Computed values

At the PBE+rVV10L level, 2H-BaCoO3 shows a magnetization M of 0.2 μB/atom.
At the r2SCAN level, CrNaO2 (space group C2/m) shows a magnetization M of 0.0 μB/atom.
According to r2SCAN, LiO4V2 (space group P21/m) (under uniaxial strain of -4.5% in the [001] direction) has a magnetization M of 0.4 μB/atom.
According to LDA, MgEu (space group Pm-3m) has a magnetization M of 3.6 μB/atom.
According to r2SCAN, Bi2FeO6Ru (space group R3) ((0001) in-plane biaxial strain of +2%, no out-of-plane cell relaxation) has a magnetization M of 0.6 μB/atom.
At the optB86b-vdW level, CoMn2 (space group Fmmm) shows a magnetization M of 1.2 μB/atom.
At the PBEsol+U level, AlFeLa2O6 (space group Fm-3m) (external pressure of 7.5 GPa) shows a magnetization M of 0.5 μB/atom.
At the PBEsol level, Ni2Pd (space group Immm) (FM ordering) shows a magnetization M of 0.6 μB/atom.